Computed values

* hexagonal GeO₂, Si_Ge–Y_Ge complex, charge -1, C1 symmetry, local vibrational mode: the 4th highest of 7, in a phonon gap: DFT-r2SCAN (remark: its lab check passed, but had no case like this; the structure may be metastable in r2SCAN; may lie within the host's longitudinal optical band) harmonic wavenumber 638 cm-1, harmonic wavenumber (³⁰Si in place of ²⁸Si at the defect's Si) 632 cm-1